{"formula": "scheelite-type SrCrO4", "case": "phosphorus substitutional on chromium (PCr)", "xc": "r²SCAN with HSE06 band edges", "remark": "further charges may be stable", "emission linewidth at room temperature for electron capture by the 0 charge state [eV]": 0.68}
{"formula": "stannite CuZn2GaS4", "case": "lithium substitutional on zinc (LiZn), at the chemical potential limit most favorable to the defect", "xc": "r²SCAN with HSE06 band edges", "E_f(q = 0, EF = E_VBM) [eV]": 1.08, "E_f(q = -1, EF = E_VBM) [eV]": 1.20}